Computed values

With LDA, we obtain for a neutral Mg monovacancy (VMg) in Ca5MgGa2 (space group Fmmm, #69) (relative to the pure elements, supercell of 32 atoms) (remark: doubtful: it includes the strain energy of another functional's geometry) a defect formation energy of 0.59 eV.